Computed values

MoZn$_7$ (Fm$\bar{3}$m, #225) by r²SCAN => pressure derivative of the highest zone-centre vibrational frequency 4.60 cm⁻¹ per GPa, Grüneisen parameter γ of the highest Γ-point mode 2.22, γ$_{min}$ for Γ-point modes with ω > 50 cm⁻¹ 1.38, bulk modulus under hydrostatic pressure 118 GPa, ω$_{max}$(Γ) without LO-TO splitting 244 cm^-1
CeTh2O4Se2 (I4mm) by r²SCAN => pressure derivative of the highest zone-centre vibrational frequency 3.41 cm⁻¹ per GPa, Grüneisen parameter γ of the highest Γ-point mode 0.75, pressure slope dν/dP of the highest-wavenumber Raman band 3.41 cm⁻¹ per GPa, γ$_{min}$ for Γ-point modes with ω > 50 cm⁻¹ 0.75, bulk modulus under hydrostatic pressure 127 GPa, ω$_{max}$(Γ) without LO-TO splitting 575 cm^-1